DFT results

FeCoNi8 in P4/m was studied in EAM (force field), where its speed of sound (shear waves, polycrystal) equals 2.952 km/s and its Debye temperature from elastic wave velocities equals 441.9 K. Substitutional Si on the Ge site in La$_3$GeSe$_2$ in C2/m (1-in-5 replacement) was studied in r2SCAN, where its D(E) averaged from about 0.4 eV below to about 0.4 eV above E$_F$ equals 0.351 states/eV per atom. C substituting for N (next to 4 Sc and 2 Y) in Y2Sc5AlN8 in C2/m (1 in 16) was studied in r²SCAN+D3(BJ), where its M$_{tot}$ per cell equals 1 μB and its largest single-site spin moment (m$_{max}$) equals 0.486 μB. The (10-10) surface of Cs2Sb2Al2O7 in P-3m1 (9.9 Å film) was studied in rSCAN, where its computed lowest direct band-gap energy E$_{dir}$ equals 1.230 eV. Within MACE-MPA-0 (machine-learned potential), a (100) slab of Ti$_7$Rh in Immm (7.7 Å thick layer) is found to have a surface energy σ of 1.93 J/m². Within rVV10, a 2D sheet of VTe$_2$H in R3m (1 ML) is found to have an E$_{vac}$ − E$_{VBM}$ of 5.03 eV. A neutral Al-site vacancy (next to 6 Al, 3 Co, 3 Ir and 2 Pt) in Ir$_2$Co$_2$PtAl$_5$ in C2/m (vs. pure elements, 30 atoms/cell) was studied in rMS-RPBEl (remark: doubtful: it includes the strain energy of another functional's geometry), where its defect formation enthalpy ΔH$_f$ equals 2.78 eV. Within BEEF-vdW, a (10$\bar{1}$1) surface slab of Nb$_6$Ni$_7$ (thickness: approx. 8 Å) is found to have a computed E$_g$ of 0.00 eV.